r²SCAN+rVV10 predicts that a shorted capacitor of tetragonal (P4mm) PbZr0.5Ti0.5O3 (001) between Ir(001) electrodes (16 cation planes thick, ending in (Zr,Ti)O2 below and PbO above, ordered alloy, fcc Ir strained to fit the film, abrupt single-domain model, polarized toward the top interface, planes counted from the interface that the polarization points away from) (remark: not checked against measurements) has a mean Bader charge per cation in cation plane 1 of 2.37 e, a mean Bader charge per cation in cation plane 2 of 1.40 e, a mean Bader charge per cation in cation plane 3 of 2.45 e, a mean Bader charge per cation in cation plane 4 of 1.40 e, a mean Bader charge per cation in cation plane 5 of 2.45 e and a mean Bader charge per cation in cation plane 6 of 1.40 e. HSE06 on r²SCAN+rVV10 geometries gives ferroelectric orthorhombic ZrO2 (space group Pca21) with 3.12% of the anion sites occupied by N and 3.12% by F (unclamped Zr32O60N2F2 supercell, homogeneous polarization inversion that interconverts the polar and nonpolar layers) a calculated bandgap (at the transition state) of 4.91 eV. r²SCAN+rVV10//rev-vdW-DF2 predicts that the reaction Ru(C2H5)Cp(CO)2* → RuCp(CO)2* + C2H5* on Ru(10-15) precovered with 8.9 CO per nm² (cell cross-section 1.69 nm^2) (remark: the same calculation in rev-vdW-DF2 missed its lab check on clean surfaces' barriers; the barrier may be far too high, as the path may not begin at the reactant's lowest pose) has an activation energy from the adsorbed reactant of 1.01 eV. ωB97M-V/SMD//B3LYP-D4 predicts that the wet chemical oxidation of the Si-Si bond of Si(SiH3)(OH)2-SiH3 (Si cluster model) with aqueous Cl2 (one-step oxidation pathway at c_etchant = 1 M, model with 3 additional explicit H₂O) (remark: this method missed its lab check) has a relative Gibbs energy of the pre-reactive complex (25 °C, separated reactants as zero) of 14.4 kJ/mol, an activation Gibbs energy ΔG‡ with respect to separated reactants, 2 Si–Cl bonds forming as Si–Si and Cl–Cl bonds break, 25 °C of 68.9 kJ/mol and a relative Gibbs energy of the post-reaction complex (25 °C, separated reactants as zero) of -408.7 kJ/mol. r²SCAN+rVV10 gives the band of the rock of CH3 bonded to Si (the higher in wavenumber of 2 such; 4 modes per cell) at the reacting site after the step O-H* + SiMe3(NC4H8) → O-SiMe2(NC4H8)* + CH4 on alpha-cristobalite SiO2 (101) surface carrying 4.9 × 10¹⁴ single silanols/cm² (supercell cross-section 1.6 nm²) (remark: not checked against measurements; the product may have lower forms) an IR intensity per cell with the field normal to the surface of 42 km/mol. PBEsol ΔSCF on r²SCAN+rVV10 geometries predicts that a surface O atom (bonded to H and 2 Zn; donating an H bond to O; 0.2 Å above the adsorbate-free surface's top heavy atom) beside intact adsorbed H2S on ZnO(0001) (wurtzite, hydroxylated, 5.6 bridging OH/nm²) (surface concentration Γ = 0.92 nm⁻²) (remark: its lab check passed, but had no case like this; the slab has an unscreened polarization field; the slab's own field lowers the top's lines by roughly 0.2 eV against the substrate's; at best metastable, as a reacted form is lower; a bond of the surface opens) has an O 1s core-level binding energy (CLBE, from the surface's pre-adsorption vacuum level, aligned to one measured peak) of 533.55 eV and an E_B(O 1s) − E_B(substrate O 1s) of 0.03 eV. r2SCAN gives an O vacancy with one H inside, in amorphous InSnO (cation ratio In:Sn = 5:1) (remark: a learned potential made the glass; not checked against measurements; leaves out levels buried in the valence band; some of its traps are shallow in r2SCAN, and may ionise in a larger cell) a standard deviation over sites of the occupied Kohn-Sham defect level, charge -1 of 0.20 eV. r2SCAN predicts that an O atom (bonded to 4 In; 3.59 Å from the defect) at an O vacancy with one H 3.3 Å away (charge -1; as H on metal; the missing O was bonded to 3 In; the metals nearest to the vacant site are In at 1.4 Å, In at 1.9 Å, In at 2.3 Å, In at 3.1 Å and In at 3.8 Å) in amorphous form of In2O3 (remark: not checked against measurements; a learned potential made the glass; metals trap two of the electrons, and in HSE06 such forms are almost never as stable as charge +1; without the cell's charged background, about 0.2 eV higher per unit of positive charge; with the core hole its sign may differ) has an O 1s binding energy shift in the initial-state approximation, relative to the O mean in the pristine film of -0.16 eV and an initial-state O 1s core-level binding energy shift relative to the same atom in the defect-free structure of -0.08 eV.